a Mg₆Pd₂Cu(112̄0) slab in P3̄m1 (9.1 Å film) was studied in HSE12s, where its work function Φ equals 3.9 eV.
Within DFT-PBEsol, a slab model of the (101) surface of TaCu₅ (about 10 Å thick ({301} on the underlying tetragonal axes), with Pt for the outermost Cu) is found to have a work function Φ of 5.1 eV.
Within MS-B86bl, the (101) surface of TaAl6 in I4/mmm (8.4 Å film) is found to have a work function Φ of 3.8 eV.
a dimanganese arsenide(110) slab in F4̄3m (3.9 Å film) was studied in DFT-HSE06 (remark: doubtful), where its work function Φ equals 3.9 eV.
a BaCa(100) slab in P4/nmm (9.3 Å film) was studied in DFT-r2SCAN, where its work function Φ equals 2.5 eV.
A slab model of the (110) surface of TiTa₂Ru₄Al (about 9 Å thick, with Ag for the outermost Al) was studied in HISS, where its work function Φ equals 4.8 eV.
Within DFT (LDA), the neutral Vac(Mo) defect (next to 5 S and 1 Te) in a sheet of Mo₃S₅Te (27-atom cell) (remark: doubtful) is found to have a work function Φ of 5.1 eV.
a Co₂AgAl(112̄0) slab in P6̄m2 (4.0 Å film) was studied in DFT-PBEsol, where its work function Φ equals 4.2 eV.
a Mn₂FeB₂(101) slab in P4/mbm (6.4 Å film) was studied in DFT-PBEsol, where its work function Φ equals 4.3 eV.
a WSi(001) slab in P4/nmm (11.2 Å film) was studied in HISS, where its work function Φ equals 4.2 eV.
a TaMoB(001) slab in Cmcm (7.9 Å film) was studied in DFT-HSE06, where its work function Φ equals 3.7 eV.
a TiTa₈(100) slab in I4/mmm (14.7 Å film) was studied in HSEsol, where its work function Φ equals 3.9 eV.
a VRh(100) slab in Cmmm (17.3 Å film) was studied in BEEF-vdW, where its work function Φ equals 4.7 eV.
A slab model of the (101) surface of CuGa₂Te₄ (about 10 Å thick (on the ordered crystal's own axes), with S for the outermost Te) was studied in DFT-r2SCAN, where its work function Φ equals 5.7 eV.
A freestanding sheet of Zr₂TiSe₆ in P3̄1m (2 layers) was studied in vdW-DF3-opt2, where its work function Φ equals 5.6 eV.
Within DFT-PBEsol, an Y₃NiSn₅(101̄0) slab in P6̄2m (13.3 Å film) is found to have a work function Φ of 3.3 eV.
Within optB86b-vdW, a Sc₃SeS₂(001) slab in Immm (22.2 Å film) is found to have a work function Φ of 3.3 eV.
a CaScCu₂Ge₂(112̄0) slab in P3̄m1 (6.3 Å film) was studied in HSE03, where its work function Φ equals 4.2 eV.
Within DFT-r2SCAN, a Sc₂Cu₂Zn₃(100) slab in C2/m (4.2 Å film) is found to have a work function Φ of 3.4 eV.
Within DFT-r2SCAN, the (110) surface of RhPt in I41/amd (9.5 Å film) is found to have a work function Φ of 5.0 eV.
Within PBEsol+SOC, a slab model of the (0001) surface of Cu₂Sn₃ (about 13 Å thick, with Sb for the outermost Sn) (remark: doubtful) is found to have a work function Φ of 4.7 eV.
The (10-11) surface of Mg3Pd4Al2 in P-3m1 (10.3 Å film) was studied in DFT-PBEsol, where its work function Φ equals 4.0 eV.
Within DFT-PBEsol, a Hf₂PtSi₂(100) slab in P4/mbm (9.5 Å film) is found to have a work function Φ of 3.7 eV.
a LaNi₂Ga(101̄0) slab in P6₃/mmc (14.4 Å film) was studied in DFT-HSE06, where its work function Φ equals 3.3 eV.